First-principles data

GaN (gallium nitride), Mn_Ga defect, charge +2, spin 1, about C3v symmetry, nucleus: Ga with 4 N at 1.94 to 1.96 Å, 5.53 Å from the atom with the most spin, mean of 3 alike by r2SCAN on HSE06 geometries => ⁶⁹Ga quadrupolar coupling constant CQ 5.65 MHz, spin density integrated over the atom's Voronoi cell 0.001 electrons
monoclinic gallium oxide, V_O-Mg_Ga, charge 0, spin 1/2, on the O site with 3 Ga at a mean 1.91 Å and the Ga site with 6 O at a mean 2.00 Å, about C1 symmetry, nucleus: Ga with 3 O at 1.84 to 1.87 Å, with the most spin by hybrid DFT (HSE06) (remark: this charge is never the stable one) => ⁶⁹Ga quadrupolar coupling constant CQ 18.6 MHz, quadrupole asymmetry parameter 0.56, spin density integrated over the atom's Voronoi cell 0.482 electrons, local s-channel spin population (PAW-sphere projection) 0.126 electrons, p-projected spin magnetization within the atom's PAW sphere 0.124 electrons, d-projected spin magnetization within the atom's PAW sphere 0.007 electrons
InGaZnO4 (P2/m), interstitial F, Ga and Zn ordered in rows, charge 0, spin 1/2, about Cs symmetry, nucleus: Ga with 4 O at 1.81 to 1.86 Å, 1.81 Å from the atom with the most spin by DD-PBE0 on HSE06 geometries => ⁶⁹Ga quadrupolar coupling constant CQ 17.5 MHz, spin density integrated over the atom's Voronoi cell -0.009 electrons